Calculated properties

a-InGaZnO4 at a low density of 4.75 g/cm³, O atom (bonded to 2 In and 1 Ga; 1.81 Å from the defect) at interstitial H (charge -1; as a hydroxyl; nearest metals Ga at 2.4 Å, Ga at 2.5 Å, Zn at 2.5 Å, Zn at 3.2 Å and In at 3.4 Å) / r²SCAN (remark: not checked against measurements; a learned potential made the glass; metals trap two of the electrons, and in HSE06 such forms are almost never as stable as charge +1; includes a lasting rearrangement of the glass; without the cell's charged background, about 0.2 eV higher per unit of positive charge; with the core hole its sign may differ) / initial-state contribution to the O 1s binding energy shift from the average over O atoms in the defect-free film: -0.06 eV / change in the atom's initial-state O 1s binding energy on introducing the defect: 0.14 eV